DFT-r2SCAN predicts that a (101) film of Nb2Cu (about 8 Å thick) has a density of states within about 0.2 eV of the Fermi level of 1.181 states/eV per atom.
vdW-DF predicts that Ta2Co3Ni3Al4 [I4/mmm] (remark: doubtful: it includes the strain energy of another functional's geometry) has an energy of mixing from TaCo3Al2 and TaNi3Al2 in the P4/mmm structure of 9.532 meV/atom.
DFT-r2SCAN gives the (001) surface of Nb-Ru-Pt compound Nb5Ru6Pt [Immm] (slab thickness = 6.3 Å) a density of states within about 0.2 eV of the Fermi level of 1.026 states/eV per atom.
DFT-PBEsol predicts that the (100) surface of Cd5S2Se3 [C2] (9.5 Å film) has a surface energy of 0.7 J/m2.
DFT-r2SCAN gives the (110) surface of V-Ru-Co-Ga compound VRuCoGa [F-43m] (slab thickness = 4.1 Å) (remark: doubtful) a work function of 4.6 eV.
DFT-PBEsol predicts that Se_Sb (13-fold site) in Ti2Fe3Sb2 (titanium iron antimonide) [R3m] (on 1 of 8 sublattice sites) has a net spin moment of the cell of 1 μB and a largest spin moment on one atom of 0.888 μB.
MACE-MPA-0 (machine-learned potential) predicts that Nb_i^{0} in TaNb2MoS8 (tantalum niobium molybdenum sulfide) [P-6m2] (relative to the pure elements, supercell of 48 atoms) (remark: doubtful: it includes the strain energy of another functional's geometry) has a defect formation energy of -1.8 eV.
DFT-HSE06 predicts that the (001) surface of ZrCuSi (zirconium copper silicide) [Pnma] (slab thickness = 7.2 Å) has a computed band gap of 0.0 eV.